Computed values

With WC, we obtain for CsCl-type LaHg [Pm-3m] (+3% biaxial strain in the (001) plane) an electronic density of states near the Fermi level (within about 0.2 eV) of 1.394 states/eV per atom and a Fermi-surface average of vF of 3.336 10⁵ m/s.

With revPBE, we obtain for trigonal Fe2Ni [#164] an electronic density of states near the Fermi level (within about 0.2 eV) of 1.194 states/eV per atom, a Fermi-surface average of vF of 2.717 10⁵ m/s, a spin polarisation in the vicinity of the Fermi level of -53.26 % and a maximum site-projected spin moment of 2.487 Bohr magnetons.

Calculations on InGaAsSb [P3m1] (+0.5% biaxial strain in the (0001) plane) with r²SCAN yield an electronic density of states near the Fermi level (within about 0.2 eV) of 0.091 states/eV per atom.

Calculations on AgAlNCl [R3m] with r2SCAN+D4 yield an electronic density of states near the Fermi level (within about 0.2 eV) of 0.402 states/eV per atom.

With GGA-PBE, we obtain for tetragonal MnRbTe2 [#119] (+1.5% biaxial strain in the (001) plane) an electronic density of states near the Fermi level (within about 0.2 eV) of 0.435 states/eV per atom, a Fermi-surface average of vF of 3.773 10⁵ m/s, a spin polarisation in the vicinity of the Fermi level of 99.95 % and a maximum site-projected spin moment of 3.674 Bohr magnetons.

With GGA-PBEsol, we obtain for monoclinic C4HfNbTa2 [#10] (+1.5% shear strain between [010] and [001]) (remark: doubtful: a label or description may not fit the structure that was computed) an electronic density of states near the Fermi level (within about 0.2 eV) of 0.314 states/eV per atom, a strain energy per atom of 1.780 meV/atom and a shearing stress of 3.344 GPa.

With GGA-PBE, we obtain for a 2D sheet of MoTe4W (+0.75% biaxial strain in its plane) an electronic density of states near the Fermi level (within about 0.2 eV) of 0.179 states/eV per atom.

With r²SCAN, we obtain for cubic Ni3Si [#225] an electronic density of states near the Fermi level (within about 0.2 eV) of 0.636 states/eV per atom and a Fermi-surface average of vF of 4.771 10⁵ m/s.

With r²SCAN, we obtain for rhombohedral Hf3N5Zr2 [#166] (+2% biaxial strain in the (0001) plane) an electronic density of states near the Fermi level (within about 0.2 eV) of 0.315 states/eV per atom.

Calculations on a sheet of TiSSe with MS2 yield an electronic density of states near the Fermi level (within about 0.2 eV) of 0.136 states/eV per atom.

Calculations on Pd6GeSi2 [P-62m] with GGA-PBE yield an electronic density of states near the Fermi level (within about 0.2 eV) of 0.197 states/eV per atom.

Calculations on cubic AcH2 [#225] with r²SCAN yield an electronic density of states near the Fermi level (within about 0.2 eV) of 0.288 states/eV per atom and a Fermi-surface average of vF of 5.969 10⁵ m/s.

With r²SCAN, we obtain for hexagonal CaCuP [#194] (+1.5% uniaxial strain along [0001]) an electronic density of states near the Fermi level (within about 0.2 eV) of 0.125 states/eV per atom, a strain energy per atom of 1.266 meV/atom and a stress along the uniaxial loading direction (positive for tension) of 1.423 GPa.

With LDA, we obtain for B2 AlNi [#221] an electronic density of states near the Fermi level (within about 0.2 eV) of 0.395 states/eV per atom and a Fermi-surface average of vF of 7.245 10⁵ m/s.

Calculations on tetragonal BePb2SrTi [#129] (+1.5% biaxial strain in the (001) plane, other dimensions held) with GGA-PBEsol (remark: doubtful) yield an electronic density of states near the Fermi level (within about 0.2 eV) of 0.731 states/eV per atom and a maximum site-projected spin moment of 0.794 Bohr magnetons.

Calculations on orthorhombic Ag2Mo5 [#69] (-0.75% biaxial strain in the (001) plane) with r²SCAN yield an electronic density of states near the Fermi level (within about 0.2 eV) of 0.659 states/eV per atom, a strain energy per atom of 2.582 meV/atom and an average of the two in-plane principal stresses (tension taken as positive) of -3.325 GPa.

With GGA-PBEsol, we obtain for trigonal CGe5Si2 [#156] an electronic density of states near the Fermi level (within about 0.2 eV) of 0.087 states/eV per atom.

With revTPSS, we obtain for NiAs-type AlAs [P63/mmc] an electronic density of states near the Fermi level (within about 0.2 eV) of 0.187 states/eV per atom, a Fermi-surface average of vF of 6.468 10⁵ m/s and a total energy per atom referenced to the wurtzite (B4) structure of 167.2 meV/atom.

With r²SCAN, we obtain for orthorhombic IrO4Ru [#65] (-0.75% biaxial strain in the (100) plane) an electronic density of states near the Fermi level (within about 0.2 eV) of 0.430 states/eV per atom, a strain energy per atom of 2.784 meV/atom and an average of the two in-plane principal stresses (tension taken as positive) of -5.421 GPa.

Calculations on tetragonal Co3Ni3Pt2 [#115] with rSCAN yield an electronic density of states near the Fermi level (within about 0.2 eV) of 0.759 states/eV per atom, a spin polarisation in the vicinity of the Fermi level of -60.32 % and a maximum site-projected spin moment of 2.099 Bohr magnetons.

Calculations on cubic BaMoO3 (+3% biaxial strain in the (110) plane) with AM05 yield an electronic density of states near the Fermi level (within about 0.2 eV) of 0.390 states/eV per atom.

With PBE+D2, we obtain for hexagonal FeS [#194] an electronic density of states near the Fermi level (within about 0.2 eV) of 0.995 states/eV per atom and a Fermi-surface average of vF of 2.679 10⁵ m/s.

With vdW-DF-cx, we obtain for Mg3B5C [Amm2] (-1.2% biaxial strain in the (010) plane) an electronic density of states near the Fermi level (within about 0.2 eV) of 0.148 states/eV per atom.

With revPBE, we obtain for orthorhombic CGe3Si4 [#38] (+1% uniaxial strain along [010]) an electronic density of states near the Fermi level (within about 0.2 eV) of 0.116 states/eV per atom.

Calculations on cubic FePbRu2 [#225] with revPBE (remark: doubtful) yield an electronic density of states near the Fermi level (within about 0.2 eV) of 0.529 states/eV per atom and a spin polarisation in the vicinity of the Fermi level of 49.40 %.

Calculations on beta-NNb2 with r2SCAN+rVV10 yield an electronic density of states near the Fermi level (within about 0.2 eV) of 0.363 states/eV per atom.

Calculations on tetragonal MoSe6W [#99] with LDA (remark: doubtful) yield an electronic density of states near the Fermi level (within about 0.2 eV) of 0.321 states/eV per atom.

Calculations on monoclinic Ge2PdRu [#4] with GGA-PBEsol (remark: doubtful) yield an electronic density of states near the Fermi level (within about 0.2 eV) of 0.173 states/eV per atom.

Calculations on tetragonal KMg2Se2 [#139] (at 1.5 GPa) with GGA-PBE yield an electronic density of states near the Fermi level (within about 0.2 eV) of 0.501 states/eV per atom.

Calculations on rock-salt NbC [Fm-3m] (-4.5% biaxial strain in the (111) plane) with GGA-PBEsol yield an electronic density of states near the Fermi level (within about 0.2 eV) of 0.346 states/eV per atom, a Fermi-surface average of vF of 8.350 10⁵ m/s, a strain energy per atom of 91.49 meV/atom and an average of the two in-plane principal stresses (tension taken as positive) of -31.67 GPa.

With GGA-PBEsol, we obtain for orthorhombic Se4SiSn [#65] (on the lattice of SnGeSe4) an electronic density of states near the Fermi level (within about 0.2 eV) of 0.389 states/eV per atom.

With r²SCAN, we obtain for B2 InTe (remark: doubtful) an electronic density of states near the Fermi level (within about 0.2 eV) of 0.532 states/eV per atom and a Fermi-surface average of vF of 7.738 10⁵ m/s.